Computed values

compound	case	functional	HSE06 conduction band offset relative to GaN [eV]	HSE06 hole injection barrier from GaN [eV]	HSE06 limiting barrier height for carriers from GaN [eV]
two-layer pseudowollastonite (monocalcium silicate)	(10-1) face, atoms: as cut, against: GaN	band alignment (HSE06, as a correction to r2SCAN)	0.89	2.45	0.89